Calculated properties

reduced-density amorphous InGaZnO₄ (ρ = 5.53 g cm⁻³), In atom (with a share of the trapped electrons; neighbours O at 2.18, 2.18, 2.22, 2.28 and 2.46 Å; nearest metal Zn at 2.89 Å; 3.85 Å from the defect) at interstitial H (charge -1; as a hydroxyl; nearest metals Ga at 2.3 Å, Zn at 2.4 Å, Zn at 2.7 Å, Ga at 2.8 Å and In at 2.9 Å) / HSE06 ΔSCF on r²SCAN geometries (remark: not checked against measurements; a learned potential made the glass; metals trap two of the electrons, and in HSE06 such forms are almost never as stable as charge +1; without the cell's charged background, about 0.2 eV higher per unit of positive charge) / In 3d binding energy relative to the average for indium in the defect-free film: -0.23 eV
amorphous SiO₂ surface with an OH density of 4.1 nm⁻², bis(ethylcyclopentadienyl)ruthenium adsorbed on a full inhibitor layer of dichlorodimethylsilane (bound by SiMe2Cl2 + H* → SiC2H6Cl* + HCl; 2.8 per nm²), less one molecule per cell,, surface cell area 1.45 nm² / optB88-vdW//r²SCAN+rVV10 (remark: not checked against measurements; one patch of a glass that a learned potential made; the slab has a lower form) / molecular E_ads, negative for exothermic adsorption: -1.15 eV
O vacancy (V_O) in an MIM stack of amorphous SiO₂ with Pt(111) electrodes, in a-SiO₂, 3.8 Å from the outermost atomic plane of the electrode at interface 1, coordinated by 2 Si, 9.9×10¹³ cm⁻² / LAK (remark: one site in one model; run without spin) / ΔN_Bader of the electrode due to the defect (positive for electrons gained): -0.01
amorphous mixed oxide of indium, gallium and zinc in the atomic proportions 2:3:1, O atom (neighbours Ga at 1.92 Å (which has 5 O), Ga at 1.94 Å (5 O), Zn at 2.03 Å (4 O), In at 2.43 Å (6 O)), melt-quench model no. 1, without defects / HSE06 ΔSCF on r²SCAN geometries (remark: not checked against measurements; a learned potential made the glass) / O 1s binding energy relative to the average for oxygen in the defect-free film: 0.00 eV